Calculated properties

formula, case, theory, remark, estimated outward kinetic energy of the ejected SiH₂ after a recoil of 5.216 eV [eV], estimated outward kinetic energy of the ejected SiH₂ after a recoil of 6.97 eV [eV]
H-terminated Si₀.₅Ge₀.₅(100)-(2×1) (one H per dimer atom) after addition of 2.4 HF per nm², "recoil ejection of SiH2 from the surface, SiH₂ recoiling as a unit along the outward normal, bound to the surface by 2 Si–Ge bonds, its Si initially 2.95 Å below the uppermost atom, 1.22 nm² supercell at 0 K", r2SCAN molecular dynamics, not checked against measurements, 0.12, 2.02